First-principles data

ωB97M-V/SMD//B3LYP-D4 gives Ge-Ge bond cleavage by HCl in the germanium cluster model Ge(GeH₃)(OH)₂-GeH₃ in water (1 M pre-complexed etchant, +3 explicit H2O, direct reaction, no adduct formed) (remark: this method missed its lab check; in ωB97M-V/SMD it lies below a neighboring minimum, so is no barrier from that side) a TS2 free energy vs. free reactants (2 H transfers, 25 °C) of 116.8 kJ/mol. rev-vdW-DF2 gives WHCl₄(ads) → WCl₄(ads) + H(ads) on the W(110) surface (remark: this method missed its lab check) a forward activation barrier from the adsorbed reactant of 0.44 eV. scalar-relativistic r2SCAN gives an isolated neutral Si–Cd atom pair (lowest state identified, spin-unrestricted SCF) a number of unpaired electrons (nα − nβ) at r = 1.8 Å of 2, a number of unpaired electrons (nα − nβ) at r = 2 Å of 2, a number of unpaired electrons (nα − nβ) at r = 2.2 Å of 2 and a number of unpaired electrons (nα − nβ) at r = 2.4 Å of 2. r2SCAN meta-GGA predicts that the point defect Siᵢ in ZnO (most stable configuration on the diffusion path) (remark: a rival form or path lies close; an unsure charge correction; not checked against measurements) has a relaxation volume in charge state +4 with the Fermi level at the valence band maximum of 21.0 Å³ and a defect relaxation volume in charge state +4 at EF = E_CBM of 27.6 Å³. HSE06-D3(BJ)//r2SCAN+rVV10 predicts that the reaction [C2H5O]* + Hf(NMe2)4 → NMe2* + [C2H5O]Hf(NMe2)3 (Hf(NMe2)4 = tetrakis(dimethylamido)hafnium) at a full inhibitor layer of ethanol (bound by EtOH + OH* → C2H5O* + H2O; 3.4 per nm²), less one molecule per cell, on OH-terminated a-MoO₃ (4.1 OH/nm²) as a model for molybdenum native oxide (in-plane cell area 1.46 nm²) (remark: not checked against measurements; a higher saddle may lie on the way; from a constrained structure, not a true saddle; its electronic state is in doubt; one patch of a glass that a learned potential made) has an apparent activation energy relative to the separated reactants of -1.56 eV. LAK predicts that an O vacancy in a stack of amorphous Al₂O₃ sandwiched between Mo(110) electrodes, with an excess of 6.2 O per nm² (1.2 Å from the outermost electrode layer at interface 1, site with 1 Al + 3 Mo nearest neighbours, areal density 8.9×10¹³ cm⁻²) (remark: one site in one model; only its sign was checked against measurements) has an electron Schottky barrier shift (positive if the effective work function rises) of -0.05 eV. HSE06 hybrid DFT predicts that an O vacancy with added H near the interface of amorphous HfO2 on amorphous InGa3Zn2O8 (0.7 Å into the amorphous InGa3Zn2O8 from interface 1) (remark: one site in one model; a metastable level; the passivant doesn't stay bonded at the defect; this method missed its lab check) has a thermodynamic charge-state transition energy (+2/+1) measured from the valence band top of amorphous InGa₃Zn₂O₈ of 1.88 eV. LC-ωPBE gives the •C≡Si3 defect near the interface of SiO₂ on polar-face 4H-SiC in model 4 (0.8 Å into the 4H-SiC from interface 2, the C face, (000-1), of 4H-SiC against SiO2, total charge 0, reaction: C• + H2 → C-H + H) (remark: one path at one site in one model; the reactants have a lower arrangement; the same calculation in HSE06 missed its lab check) a forward energy barrier of 0.22 eV. r2SCAN+rVV10 gives Ni adatom on free-standing graphene with a divacancy having 4 edge C atoms substituted by O (at its final position after adsorption) a Bader effective charge of Ni, positive for electron loss of 0.81 e and a d_min(Ni–O) of 1.93 Å. r2SCAN meta-GGA predicts that the point defect Vac(O) in InGaZnO₄ in P2/m (ordered cation distribution, stable (not metastable) configuration for each charge state) (remark: not checked against measurements) has a minimum principal component of the elastic dipole tensor for q = 0 (positive = expansive) of -8.6 eV, an intermediate eigenvalue of the elastic dipole tensor in charge state 0 (positive for lattice expansion) of -8.5 eV and an elastic dipole tensor, max. principal value (q = 0, > 0 for expansion) of -2.2 eV. ωB97M-V//ωB97X-D3(BJ) gives gaseous SbCl(SH) (name: chloro(sulfanyl)antimony) (remark: not checked against measurements) an AEA of 1.91 eV. LAK on r2SCAN geometries predicts that an O atom (bonded to 2 In and 1 Ga; 3.18 Å from the defect) at an O vacancy (charge 0; the missing O was bonded to 3 In; nearest metals In at 1.4 Å, In at 2.1 Å, In at 2.2 Å, In at 3.2 Å and In at 3.6 Å) in amorphous mixed oxide of indium, gallium and zinc in the atomic proportions 10:1:1 (remark: such values missed their lab check; a learned potential made the glass) has an electric quadrupole coupling constant C_Q of the O-17 nucleus of 3.87 MHz. transition-state theory on r2SCAN+rVV10 gives the reaction Ru(C6H6)(chd) → C12H13Ru* + H* (by C-H scission; Ru(C6H6)(chd) = (benzene)(1,3-cyclohexadiene)ruthenium) at a full inhibitor layer of acetic acid (bound by AcOH → C2H3O2* + ½ H2; 7.6 per nm²) on clean ruthenium (0001) surface (surface cell area 1.57 nm², p = 10 Pa) (remark: not checked against measurements; from a constrained structure, not a true saddle; the final products' energy is unknown; the inhibitors move aside, over an unknown barrier; with estimated vibrations) a log10 of the net turnover frequency in s⁻¹ at 150 °C, neglecting competing reactions of -75.5, a log10 of the net turnover frequency in s⁻¹ at 250 °C, neglecting competing reactions of -61.3 and a log10 of the net turnover frequency in s⁻¹ at 350 °C, neglecting competing reactions of -51.6. CCSD(T)//ωB97X-D3(BJ) gives the gas-phase dissociation SnMe3(OH) → SnMe2(OH) + CH3 (remark: not checked against measurements) a bond cleavage energy at 0 K of 2.97 eV. a collision-limit estimate on ωB97M(2)//PBE0-D3(BJ) gives the gas-phase reaction [MnBr2]2 → 2 MnBr2 (remark: not checked against measurements; a ground state's spin is unsure) an upper limit of log10 k∞ (k∞ in s⁻¹) at 200 °C of 1.9, an upper limit of log10 k∞ (k∞ in s⁻¹) at 300 °C of 4.7 and an upper limit of log10 k∞ (k∞ in s⁻¹) at 400 °C of 6.7. r2SCAN+rVV10 gives single Sn atom on freestanding 1H-MoSe₂ monolayer with two adjacent Se column vacancies (four Se atoms missing) (remark: this method missed its lab check) a binding energy at the most stable site, relative to the free atom (positive = bound) of 3.77 eV, an ETS (through-sheet penetration, free atom = 0) of -2.33 eV, an energy at the most stable site relative to bulk Sn of -0.38 eV, a formation energy of the pass-through transition state, referenced to bulk Sn of 1.06 eV, an energy at the most stable site relative to an adatom on the pristine sheet of -2.65 eV and an energy difference between the penetration transition state and an adatom on the pristine sheet, positive if the transition state is higher of -1.21 eV. r2SCAN meta-GGA gives the Σ9 (111)/(-1-15)[1-10] asymmetric tilt grain boundary in rock-salt HfN (remark: not checked against measurements; a lower structure may exist) a GB energy of 1.705 J/m^2 and an interfacial excess volume per unit area of 0.81 Å. r2SCAN+rVV10//rev-vdW-DF2 gives the reaction 3/4 [Al(N(CH3)2)3]2(g) + IrCl(CO)3(g) → IrAl(s) + 1/2 Al(N(CH3)2)Cl2(g) + 4 CH3NCH2(g) + 3 CO(g) + 2 H2(g) (remark: this method missed its lab check, putting depositions too far uphill) a ZPE-uncorrected reaction energy (electronic energies only) of 6.76 eV, a Gibbs free energy change at 200 °C for gaseous reactants and products each at 1 bar of 0.27 eV, a Gibbs free energy change at 300 °C for gaseous reactants and products each at 1 bar of -0.89 eV and a Gibbs free energy change at 400 °C for gaseous reactants and products each at 1 bar of -2.05 eV. r2SCAN meta-GGA predicts that the La_Hf defect in a W(110)/monoclinic HfO₂(010)/W(110) capacitor (O excess of 5.6 nm⁻²) (in m-HfO₂, 10.6 Å from the outermost atomic plane of the electrode at interface 2, coordinated by 7 O, 9.4×10¹³ cm⁻²) (remark: one site in one model) has a defect charge state with EF aligned to the electrode Fermi level of -1 e, a change in the electrode's Bader electron count caused by the defect of -0.43, a charge state of the La atom by Bader charge partitioning of 2.14 e and a d_min of the La atom (bond to O) of 2.24 Å. RPBE//r2SCAN+rVV10 gives initially clean Ag(100) after adsorption of 0.8 Br atoms per nm² (1.33 nm² slab cell) (remark: r2SCAN+rVV10 missed its lab check on level shifts) a work function Φ of 4.28 eV and a Δφ vs. the unmodified surface of 0.24 eV. ωB97X-D3(BJ) predicts that gaseous SiHFBr2⁻ (doublet, anion of: dibromofluorosilane) has a ZPE correction of 0.341 eV, a lowest harmonic frequency of 102 cm⁻¹ and a largest harmonic wavenumber of 2159 cm⁻¹. r2SCAN+rVV10 predicts that the 180° domain wall on (11-20) in wurtzite ZnS (the armchair inversion boundary, at +2% biaxial strain across the polar axis) (remark: this method missed its lab check) has an expansion across the domain wall of 9 pm. PBE0-D3(BJ)//ωB97X-D3(BJ) predicts that the product complex of the gas-phase ligand exchange TiF4 + Al(N(CH3)2)3 → Ti(N(CH3)2)F3 + Al(N(CH3)2)2F (singlet state) (remark: not checked against measurements) has a H_rel (298 K, separated reactants as zero) of -205.7 kJ/mol. RPBE gives the CsCl-type RuSi(110)/6.7 O atoms per nm²/CsCl-type RuSi(110) junction (stacking from bottom to top, close-packed rows parallel) (remark: the same calculation in r2SCAN missed its lab check; an idealized interface; the parted faces rebuild; a lower structure may exist) a W_sep (weakest cleavage plane) of 1.47 J/m^2.